First-principles data

Calculations on an In atom (bonded to 4 O; to 5 O without the defect; 3.31 Å from the defect) at an O vacancy holding one H (charge -1; as H on metal; the missing O was bonded to 2 In and 1 Zn; nearest metals Zn at 1.7 Å, In at 1.7 Å, In at 2.3 Å, Zn at 3.2 Å and In at 3.3 Å) in low-density amorphous InGaZnO4 (5.53 g/cm³) with LAK on r²SCAN geometries (remark: such values missed their lab check, which had only other elements; a learned potential made the glass; metals trap two of the electrons, and in HSE06 such forms are almost never as stable as charge +1; the sign means little, as η is near 1) yield a quadrupole coupling constant C_Q of ¹¹⁵In of -232 MHz.